First-principles data

We ran optB86b-vdW on antiparallel bilayer HfSe₂ sliding from AbC AcB to AbC BaC stacking (under a vertical pressure of 4 GPa, sites lettered from the bottom, anions in capitals) (remark: not checked against measurements; sensitive to the choice of valence shells) and found that its shear domain wall energy (Frenkel-Kontorova model) is 1.076 eV/nm, its tensile-type domain boundary energy (Frenkel-Kontorova) is 1.686 eV/nm and its tensile DW width (FK model) is 4.16 nm.

When antiparallel bilayer ZrSe₂ sliding from AbC AcB to AbC BaC stacking (sites lettered from the bottom, anions in capitals) is calculated with r2SCAN+rVV10 (remark: not checked against measurements), the shear domain wall energy (Frenkel-Kontorova model) is 0.640 eV/nm, the tensile-type domain boundary energy (Frenkel-Kontorova) is 1.005 eV/nm and the tensile DW width (FK model) is 7.20 nm.

When a bilayer of α-In2Se3-type Ga2Se3 (fourfold side down) on α-In2Se3-type Ga2Se3 (fourfold side up) sliding from AcBbA BcCaB to AcBbA CaAbC stacking (sites lettered from the bottom, anions in capitals) is calculated with r2SCAN+rVV10 (remark: not checked against measurements), the shear domain wall energy (Frenkel-Kontorova model) is 0.692 eV/nm, the tensile-type domain boundary energy (Frenkel-Kontorova) is 1.248 eV/nm and the tensile DW width (FK model) is 7.79 nm.

We ran optB86b-vdW on a bilayer of WSSe (S-W-Se from the bottom) on WSSe (Se-W-S from the bottom) sliding from AbA BcB to AbA CaC stacking (sites lettered from the bottom, anions in capitals) (remark: not checked against measurements; sensitive to the choice of valence shells) and found that its shear domain wall energy (Frenkel-Kontorova model) is 0.980 eV/nm, its tensile-type domain boundary energy (Frenkel-Kontorova) is 1.543 eV/nm and its tensile DW width (FK model) is 6.52 nm.

We ran rev-vdW-DF2 on an R-type WSe₂ homobilayer switching from AbA BcB to AbA CaC stacking by interlayer sliding (at -4% biaxial strain, sites lettered from the bottom, anions in capitals) (remark: not checked against measurements; sensitive to the choice of valence shells) and found that its shear domain wall energy (Frenkel-Kontorova model) is 1.019 eV/nm, its tensile-type domain boundary energy (Frenkel-Kontorova) is 1.587 eV/nm and its tensile DW width (FK model) is 7.58 nm.

We ran rev-vdW-DF2 on an R-type WS₂ homobilayer switching from AbA BcB to AbA CaC stacking by interlayer sliding (at +2% biaxial strain, sites lettered from the bottom, anions in capitals) (remark: not checked against measurements; sensitive to the choice of valence shells) and found that its shear domain wall energy (Frenkel-Kontorova model) is 0.956 eV/nm, its tensile-type domain boundary energy (Frenkel-Kontorova) is 1.522 eV/nm and its tensile DW width (FK model) is 6.21 nm.

We ran r2SCAN+rVV10 on a 2 QL α-In₂Se₃ film (octahedral sides out, tetrahedral sides in) sheared from AcBbA BcCaB to AcBbA CaAbC stacking order (under a vertical pressure of 0.5 GPa, sites lettered from the bottom, anions in capitals) (remark: not checked against measurements; a layer's own planes slip at some shifts, so it may keep its form only by symmetry) and found that its shear domain wall energy (Frenkel-Kontorova model) is 0.746 eV/nm, its tensile-type domain boundary energy (Frenkel-Kontorova) is 1.360 eV/nm and its tensile DW width (FK model) is 5.89 nm.

When a parallel bilayer of MoSe2 sliding from AbA BcB to AbA CaC stacking (sites lettered from the bottom, anions in capitals) is calculated with optB86b-vdW (remark: not checked against measurements; sensitive to the choice of valence shells), the shear domain wall energy (Frenkel-Kontorova model) is 0.908 eV/nm, the tensile-type domain boundary energy (Frenkel-Kontorova) is 1.451 eV/nm and the tensile DW width (FK model) is 6.05 nm.